Computed values

ordered Mg0.25Cd0.5Zn0.125Hg0.125Te (#44), (001) biaxial strain, ε = -1% by CHGNet 0.3.0 (machine-learned potential) => energy relative to the unstrained cell 0.210 meV/atom, mean in-plane stress, positive in tension -0.103 GPa
RuAu4 (#166), (0001) biaxial strain, ε = +0.75% by DFT (PBE) (remark: doubtful) => energy relative to the unstrained cell 1.408 meV/atom
La2TaNbO8 (C2), -2.25% biaxial strain in the (100) plane by PET-OMat-S+D3(BJ) (machine-learned potential) => energy relative to the unstrained cell 8.631 meV/atom, mean in-plane stress, positive in tension -4.746 GPa
ordered W0.25Mo0.75SSe (#156), +2.4% (0001) biaxial strain, out-of-plane dimension fixed by PET-OMat-S+D3(BJ) (machine-learned potential) => energy relative to the unstrained cell 16.06 meV/atom, mean in-plane stress, positive in tension 5.524 GPa
YLuTa2O8 (#5), +1% [010] uniaxial strain by MACE-MPA-0 (machine-learned potential) => energy relative to the unstrained cell 0.717 meV/atom, uniaxial stress, positive in tension 1.880 GPa
GeSi2N4 (#74), (001) biaxial strain, ε = -1.6% by DFT (PBEsol) => energy relative to the unstrained cell 8.057 meV/atom, mean in-plane stress, positive in tension -9.153 GPa
calcite-type VBO3, (0001) biaxial strain, ε = -2.4% by PET-OMat-S (machine-learned potential) => energy relative to the unstrained cell 12.58 meV/atom, mean in-plane stress, positive in tension -9.441 GPa
ordered Hf0.25Zr0.5Ti0.25O2 (#21), (001) biaxial strain, ε = +3% by DFT (PBEsol) => energy relative to the unstrained cell 13.06 meV/atom, mean in-plane stress, positive in tension 5.374 GPa
cubic CsSnBr3, (001) biaxial strain, ε = +0.8% by DFT (PBEsol) (remark: doubtful) => energy relative to the unstrained cell 0.786 meV/atom
AsP, sheet, in-plane strain: +1.5%, biaxial by PET-OMat-S (machine-learned potential) => energy relative to the unstrained cell 3.641 meV/atom, mean in-plane stress, positive in tension 0.909 N/m
La2Mn2I (#187), +1.5% shear deformation between [1-100] and [0001] by PET-OMAD-S (machine-learned potential) => energy relative to the unstrained cell 0.517 meV/atom, shear stress 0.486 GPa
Al6MoO12 (#148), +3.38% shear deformation between [11-20] and [1-100] by r2SCAN meta-GGA => energy relative to the unstrained cell 4.336 meV/atom, shear stress 4.565 GPa
ε-InSe, (0001) biaxial strain, ε = +2% by PET-OMAD-S+D3(BJ) (machine-learned potential) => energy relative to the unstrained cell 5.553 meV/atom, mean in-plane stress, positive in tension 1.524 GPa
CoNi4Si10 (#139), (001) biaxial strain, ε = -0.5% by MACE-MPA-0 (machine-learned potential) => energy relative to the unstrained cell 0.395 meV/atom, mean in-plane stress, positive in tension -0.962 GPa
IrPtSi2 (P21/m), -1.5% biaxial strain in the (100) plane by PET-MAD-S 1.6 (machine-learned potential) => energy relative to the unstrained cell 7.130 meV/atom, mean in-plane stress, positive in tension -5.232 GPa
HgZn3Te4 (Amm2), -2% uniaxial strain along [010] by PET-MAD-S 1.6 (machine-learned potential) => energy relative to the unstrained cell 2.183 meV/atom, uniaxial stress, positive in tension -1.150 GPa
In4GaAlN6 (#8), +1% [001] uniaxial strain by PET-OMAD-S (machine-learned potential) => energy relative to the unstrained cell 0.736 meV/atom, uniaxial stress, positive in tension 1.660 GPa
GeSiCSn (#160), -1% [0001] uniaxial strain by MACE-MPA-0 (machine-learned potential) => energy relative to the unstrained cell 0.847 meV/atom, uniaxial stress, positive in tension -1.448 GPa
Ba3ZrTi2O9 (P4/mmm), +4.5% shear strain between [110] and [001] by r2SCAN meta-GGA => energy relative to the unstrained cell 9.625 meV/atom, shear stress 5.079 GPa
alpha-Si3N4 (#159), (10-10) biaxial strain, ε = -1% by GFN1-xTB (tight binding) => energy relative to the unstrained cell 2.455 meV/atom, mean in-plane stress, positive in tension -3.510 GPa
Ta3VC4 (#11), (001) biaxial strain, ε = +1% by PET-OMAD-S (machine-learned potential) => energy relative to the unstrained cell 3.086 meV/atom, mean in-plane stress, positive in tension 4.705 GPa
spinel CdGa2O4 (#227), +2% uniaxial deformation along [110], cell otherwise fixed by GFN1-xTB (tight binding) => energy relative to the unstrained cell 1.896 meV/atom, uniaxial stress, positive in tension 2.417 GPa
ordered Hg0.125Cd0.875S0.75Te0.25 (#156), (0001) biaxial strain, ε = +1% by DFT (PBEsol) => energy relative to the unstrained cell 1.248 meV/atom, mean in-plane stress, positive in tension 0.876 GPa
pseudocubic CdIn2Se4, (001) biaxial strain, ε = +0.5% by MACE-MPA-0 (machine-learned potential) => energy relative to the unstrained cell 0.191 meV/atom, mean in-plane stress, positive in tension 0.199 GPa